| crystal | space group | theory | remark | heat of formation [eV per atom] |
|---|---|---|---|---|
| HfPd₂Mg | P6₃/mmc | DFT-LDA | doubtful: it includes the strain energy of another functional's geometry | -0.7 |
| HfZrMoN3 | P63mc | DFT (r2SCAN) | - | -1.3 |
| TaMoCN | Pmn21 | MACE-MPA-0 (machine-learned potential) | - | -0.5 |
| Zr₂Bi | I4/mmm | DFT (PBEsol) | - | -0.4 |
| Nb₆IrRh | Pm3̄ | SCAN | doubtful: it includes the strain energy of another functional's geometry | -0.4 |
| Ti₆CuPd | Pm3̄ | hybrid DFT (HSE06) | - | -0.2 |
| Al₃B₃As₄Sb₂ | P3m1 | r²SCAN+SOC | - | 0.0 |
| Ba₂ZrPbO₆ | I4/m | DFT (r2SCAN) | - | -2.8 |
| YNi₃Al₂ | Cmmm | DFT-LDA | doubtful: it includes the strain energy of another functional's geometry | -0.6 |
| Ga₂AlInAs₃Sb | Cm | DFT-LDA | - | -0.3 |
| Hf₃NbC₂N₂ | P4/mmm | DFT (r2SCAN) | - | -1.4 |
| RbLi₂SbBr₆ | R3̄ | DFT-LDA | - | -1.5 |
| B₃AlP₂Sb₂ | P3m1 | DFT (r2SCAN) | - | 0.1 |
| CsCaAt₃ | P6₃/mmc | r²SCAN+D3(BJ)-ATM | - | -1.9 |
| In5Sn | C2 | DFT (PBEsol) | - | 0.0 |
| Fr2RbBiH6 | Fm-3m | LAK | doubtful: it includes the strain energy of another functional's geometry | 0.0 |
| NaMnSe₂ | I4̄m2 | DFT (PBEsol) | - | -0.5 |
| Hf₂AlSi₂ | Immm | DFT-LDA | - | -0.7 |
| MgHfCu₄ | F4̄3m | DFT (PBEsol) | - | -0.2 |
| Hg₄STeSe₂ | Cm | DFT (PBEsol) | - | -0.2 |
| Pb₂TeBrCl | C2/m | MS-B86bl | doubtful: it includes the strain energy of another functional's geometry | -0.7 |
| Al₃Rh₃NiPd₂Zn₃ | Imm2 | DFT (PBEsol) | - | -0.7 |
| BaPdTe₂ | I4̄m2 | WC | - | -1.0 |
| V₂Ni | Fmmm | DFT-LDA | - | -0.2 |
| CaBiN | Pmmn | PET-OMAD-S (machine-learned potential) | - | -0.6 |
| Lu₂Pd₂Si | Immm | r²SCAN+SOC | - | -0.9 |
| AuAs | P-3m1 | hybrid DFT (HSE06) | doubtful: it includes the strain energy of another functional's geometry | 0.1 |
| LaBiCu₂O₂Te₂ | P4mm | WC | doubtful: it includes the strain energy of another functional's geometry | -1.2 |
| Ir6Zn3ZrAl2 | Immm | hybrid DFT (HSE06) | - | -0.8 |
| BaPtZnIn | R3m | hybrid DFT (HSE06) | - | -0.6 |
| Na2TeI6 | P-31m | r²SCAN+D3(BJ) | - | -1.0 |
| Ti₃PtZn₂ | P4mm | DFT (PBEsol) | - | -0.4 |